DFT results

MgAu7Al2 (I4/mmm) was studied in r²SCAN, where its mean interband ε2 from 800 to 2500 nm equals 46.